Compound  Case  Theory  Remark  Net spin on the atom (in its Voronoi cell) [electrons]
4H-silicon carbide  pair made of oxygen at an interstitial site and a gallium dopant on a silicon site (O_i–Ga_Si), 4H polytype, charge 0, spin 1/2, on the quasi-cubic site of Si, about Cs symmetry, nucleus: Si with 4 C at 1.81 to 1.88 Å, 1.81 Å from the atom with the most spin, mean of 2 alike  r2SCAN on HSE06 geometries  -  0.004
monoclinic hafnium oxide  pair made of an yttrium dopant on a hafnium site and a titanium dopant on a hafnium site (Y_Hf–Ti_Hf), charge 0, spin 1/2, about C1 symmetry, nucleus: Hf with 7 O at 2.01 to 2.28 Å, 2.16 Å from the atom with the most spin  PBEsol on HSE06 geometries  a lower, rearranged state exists  -0.004